VMoSe5 (I4mm) by DFT-PBE => density of states within about 0.2 eV of the Fermi level 0.730 states/eV per atom
Al3As2Sb (Cm), biaxially strained by +3% in the (001) plane, cell otherwise fixed by HSE06@PBE => calculated band gap 1.75 eV